First-principles data

crystal, space group, method, calculated band gap [eV]
In2ZrSe3, P21/m, r2SCAN, 0.4
Th5Os2, "C2/c, #15", r2SCAN+rVV10, 0.0